DFT results

TiTl2BrCl5 (space group I4mm) by r2SCAN+rVV10 => Vzz(Tl) -4.07 ×10²¹ V/m², Tl-site field-gradient asymmetry parameter 0.06, Vzz(Ti) 1.49 ×10²¹ V/m², Ti-site field-gradient asymmetry parameter 0.00, Ti NQCC (absolute value) 8.92 MHz, Ti NQR frequency ν_NQR (highest line) 1.91 MHz
Ba-Pd-Au-Sn compound BaPdAuSn2 (space group P4/nmm) by r2SCAN => average Bader charge of Ba 1.29 e, average Bader charge of Pd -0.90 e, average Bader charge of Au -0.83 e, average Bader charge of Sn 0.22 e
LiBC4O8 (space group Pnma) by HSE06 => computed smallest direct band-gap energy Eg,dir 5.30 eV, computed Eg^SOC 5.27 eV
V-Pt-Sn compound V6PtSn (space group Pm-3) by r2SCAN => reflectivity at 450 nm 60 %, reflectivity at 550 nm 63 %, reflectivity at 633 nm 63 %, reflectivity at 650 nm 63 %
Hf3O3N2 (space group Cm) by GW (G0W0@r2SCAN) => computed smallest direct band-gap energy Eg,dir 5.18 eV, Z factor at the valence band edge 0.78, quasiparticle renormalization factor Z at the CBM 0.81, computed Eg^SOC 4.90 eV, computed spin-orbit-corrected direct band-gap energy 5.16 eV
strontium nickel rhodium oxide Sr2NiRhO6 (space group I4/m) by r2SCAN+U => valence-band separation Ev1 − Ev2 within the VBM spin channel 0.00 eV
Sr-Ti-Pd compound SrTiPd2 (space group P4/mmm) by r2SCAN => width of the hyperbolic region 0.00 eV, mean imaginary dielectric constant ε₂ due to interband transitions at wavelengths of 800 to 2500 nm 34
Ni-Pt compound Ni7Pt3 (space group C2/m) by r2SCAN => volume 12 Å3/atom
sodium thallium cadmium chloride NaTl2CdCl5 (space group Cmc2_1) by r2SCAN+rVV10 => Tl 6s PDOS per atom integrated over occupied states 1.9, thallium 6s band centre (filled states only, valence band top at zero) -3.16 eV, Tl 6p PDOS per atom integrated over occupied states 0.8, Cd 4d PDOS per atom integrated over occupied states 10, cadmium 4d band centre (filled states only, valence band top at zero) -7.41 eV, Cl 3p PDOS per atom integrated over occupied states 5.6
cobalt manganese oxide Co3MnO8 (space group R-3m) by r2SCAN+U+rVV10 => mh (∥ ab) 3.0 m0, hole mass parallel to the c-axis 1.9 m0
Bi3NaO4At2 (space group Amm2) by HSE06 => computed energy band gap 1.8 eV
ScGaO3 (space group Pnma) by r2SCAN => O 2p PDOS per atom integrated over occupied states 5.0, oxygen 2p band centre (filled states only, valence band top at zero) -1.92 eV
yttrium iron aluminum carbide Y2FeAlC (space group P4/mmm) by r2SCAN => C 2p PDOS per atom integrated over occupied states 3.4, DOS-weighted average of E − EF over occupied C 2p states -2.98 eV
ordered ZrIn0.8Ga0.2 (space group P4/mmm) by r2SCAN => Ga 4s PDOS per atom integrated over occupied states 1.1, DOS-weighted average of E − EF over occupied Ga 4s states -6.69 eV, Ga 4p PDOS per atom integrated over occupied states 2.2, DOS-weighted average of E − EF over occupied Ga 4p states -2.64 eV
CsMgRhCl6 (space group P312) by r2SCAN+rVV10 => E_above_hull 43 meV per atom, cohesive energy per atom 3.49 eV per atom, ρ_calc 2.97 g/cm^3
NpTiI6 (space group P-31m) by r2SCAN+U+rVV10 shifted to the HSE06 gap => refractive index at 589 nm (E ⊥ c) 2.25, refractive index along the c axis at 589 nm 2.84
C14H14BrNO (space group P-1) by r2SCAN+rVV10 shifted to the HSE06 gap => principal refractive index at 589 nm (34° from a) 1.61, n at 589 nm along the indicatrix axis 24° from the crystallographic c axis 2.06, index of refraction at 589 nm along a principal axis tilted 39° from b 2.55
LaAuTe2 (space group P-421m) by HSE06 => computed energy band gap 1.0 eV
Hf-Ni compound Hf3Ni (space group Cmcm) by r2SCAN => formation energy per atom -0.2 eV per atom
manganese uranium chloride MnUCl6 (space group P-31c) by HSE06 => largest absolute integrated magnetization in any Mn atomic sphere 4.50 Bohr magnetons, largest absolute integrated magnetization in any U atomic sphere 1.88 Bohr magnetons
Sc-Pt-In compound Sc6Pt2In (space group Immm) by r2SCAN => mean Sc Bader volume 15.1 Å³, mean Pt Bader volume 32.6 Å³, mean In Bader volume 40.6 Å³
cesium neodymium silver telluride CsNd2Ag3Te5 (space group Cmcm) by r2SCAN+rVV10 => tellurium 5s band centre (filled states only, valence band top at zero) -10.98 eV, Te 5p PDOS per atom integrated over occupied states 4.7, tellurium 5p band centre (filled states only, valence band top at zero) -2.36 eV
RbV3O12Se2 (space group P6_3) by r2SCAN => C11 101 GPa, C12 51.1 GPa, C13 18.8 GPa, C33 41.5 GPa, C44 20.0 GPa
Ba-Pt-Au compound BaPt2Au (space group R-3m) by r2SCAN => reflectivity at 450 nm 43 %, reflectivity at 550 nm 48 %, reflectivity at 633 nm 55 %, reflectivity at 650 nm 55 %
CaCsAsO4 (space group P2_1/m) by r2SCAN => Cs 5p PDOS per atom integrated over occupied states 5.9, cesium 5p band centre (filled states only, valence band top at zero) -6.20 eV, As 4s PDOS per atom integrated over occupied states 0.5, arsenic 4s band centre (filled states only, valence band top at zero) -7.43 eV, As 4p PDOS per atom integrated over occupied states 1.2, arsenic 4p band centre (filled states only, valence band top at zero) -3.81 eV
Zr-Al-Sn compound Zr6AlSn (space group P-6m2) by r2SCAN => Zr 4d PDOS per atom integrated over occupied states 3.1, DOS-weighted average of E − EF over occupied Zr 4d states -1.58 eV, Al 3p PDOS per atom integrated over occupied states 2.4, DOS-weighted average of E − EF over occupied Al 3p states -2.31 eV, Sn 5s PDOS per atom integrated over occupied states 1.3, DOS-weighted average of E − EF over occupied Sn 5s states -8.31 eV
Sr-Au-Be compound SrAu3Be (space group P4/nmm) by r2SCAN => formation energy per atom -0.5 eV per atom
ordered PbSe0.5S0.5 (space group R-3m) by r2SCAN+rVV10 shifted to the HSE06 gap => refractive index at 589 nm (E ⊥ c) 4.97, refractive index along the c axis at 589 nm 4.92
AlGa2IrSc3Ge2 (space group Amm2) by r2SCAN => bulk resistivity times mean free path along the axis where the product is largest 36.9 ×10⁻¹⁶ Ω m²
Ca-Mg-Au compound CaMg5Au2 (space group Immm) by r2SCAN => mean Ca Bader volume 16.3 Å³, mean Mg Bader volume 11.7 Å³, mean Au Bader volume 53.1 Å³
lithium platinum phosphide Li2PtP (space group R3m) by r2SCAN => σ_abs/V for a small spherical nanoparticle in water at λ = 400–700 nm 22 μm²/μm³, σ_abs/V for a small spherical nanoparticle in water at λ = 700–1350 nm 3.4 μm²/μm³
PaCsTeO6 (space group Imma) by r2SCAN => Vzz(Cs) 1.99 ×10²¹ V/m², Cs-site field-gradient asymmetry parameter 0.05, Cs NQCC (absolute value) 0.165 MHz, Cs NQR frequency ν_NQR (highest line) 0.035 MHz, Vzz(Pa) 28.9 ×10²¹ V/m², Pa-site field-gradient asymmetry parameter 0.90